First-principles data

## InPbLiO4 (No. 74)
HSE06 results
calculated minimum vertical gap between the valence and conduction bands: 2.63 eV

## Cu3GeP7 (No. 11)
HSE06 results
calculated minimum vertical gap between the valence and conduction bands: 0.83 eV

## SrBi2Se4 (R-3m)
HSE06 results
calculated minimum vertical gap between the valence and conduction bands: 1.21 eV

## BiSbTe3 (No. 10)
HSE06 results
calculated minimum vertical gap between the valence and conduction bands: 0.63 eV

## Ag2Al2SeS3 (C2)
HSE06 results
calculated minimum vertical gap between the valence and conduction bands: 2.90 eV
calculated Eg^SOC: 2.88 eV
density: 4.16 g cm⁻³
decomposition energy ΔEd (compound minus competing phases): 4 meV per atom

## ZnCdHg2S4 (No. 121)
HSE06 results
calculated minimum vertical gap between the valence and conduction bands: 1.40 eV
calculated Eg^SOC: 1.40 eV

## Sb2AsSe2 (No. 12)
HSE06 results
calculated minimum vertical gap between the valence and conduction bands: 0.64 eV
calculated Eg^SOC: 0.43 eV

## TiScNaO4 (No. 26)
HSE06 results
calculated minimum vertical gap between the valence and conduction bands: 4.29 eV